Calculated properties

Compound  Symmetry  Theory  Electronic permittivity by r2SCAN
lithium barium niobium telluride LiBaNbTe<sub>4</sub>  I-4  DFT-r2SCAN  7.76
lithium silver vanadium oxide LiAg<sub>2</sub>VO<sub>4</sub>  Pmn2<sub>1</sub>  DFT-r2SCAN  4.61